Computed values

cubic PrAs (space group Fm-3m) by r2SCAN+rVV10 => real part of the dielectric function at 633 nm 7.1, imaginary part of the dielectric constant at a wavelength of 633 nm 9.1
tetragonal Eu2SiO3Cl2 (space group I4/m) by r2SCAN => mean Bader effective charge QB of Eu 1.62 e, mean Bader effective charge QB of Si 3.32 e, mean Bader effective charge QB of O -1.64 e, mean Bader effective charge QB of Cl -0.81 e
monoclinic PtCuLa2O6 (space group C2/m) by r2SCAN => unsigned on-site spin magnetic moment (Cu, w/ SOC) 0.61 μB
Tl3BiPo (space group P21/m) by r2SCAN+rVV10 => imaginary part of the interband dielectric function at 0.5 eV 9.6, imaginary part of the interband dielectric function at 0.75 eV 17, imaginary part of the interband dielectric function at 1 eV 21, imaginary part of the interband dielectric function at 1.25 eV 38, imaginary part of the interband dielectric function at 1.5 eV 35, imaginary part of the interband dielectric function at 2 eV 28
hexagonal Zn3Ag2Sr (space group P6/mmm) by r2SCAN => theoretical energy band gap 0.00 eV
tetragonal K2TeBr2Cl4 (space group I4/m) by r2SCAN+rVV10 => me* 0.87 mₑ
CaAgF4 (space group I41/a) by r2SCAN => mean Ag Bader volume 16.9 Å³, mean Ca Bader volume 11.2 Å³, mean F Bader volume 13.3 Å³
monoclinic VCrPbO5 (space group C2/c) by HSE06 => size of the largest magnetic moment inside any chromium atomic sphere 2.37 μB
monoclinic SnK2F8 (space group C2/m) by r2SCAN shifted to the HSE06 gap => refractive index at 589 nm for light polarized along b 1.35, refractive index at 589 nm at 12° to the c axis 1.35, n(589 nm) at 51° from the a axis 1.45
orthorhombic Ba4TeSe3 (space group Pmmm) by r2SCAN+rVV10 => rigidity modulus 22.1 GPa, Young's modulus (Y) 55.6 GPa, Poisson's ratio σ 0.26, ρ_calc 5.01 g/cc, bulk modulus (K) 38.1 GPa, universal anisotropic index 1.2
hexagonal In3Pd2RhMg3 (space group P-62m) by r2SCAN => mean Bader effective charge QB of Mg 1.57 e, mean Bader effective charge QB of Rh -1.35 e, mean Bader effective charge QB of Pd -1.57 e, mean Bader effective charge QB of In -0.08 e
Na2CoF4 (space group Pbam) by r2SCAN+U => modulus of the cobalt nuclear quadrupole coupling e²Qq/h 90.9 MHz, highest-frequency Co NQR line 18.5 MHz